Simulation summary

1. cubic AlP, +2.4% biaxial strain parallel to (001), zero out-of-plane strain: DFT (PBEsol) calculated band gap 1.39 eV [measured: unstrained AlP (zincblende, F-43m): band gap 2.45 eV (298 K, indirect)]
2. ZrSiC2 (space group R3m), +1.5% uniaxial strain along [0001]: HSE06@PBE calculated band gap 1.73 eV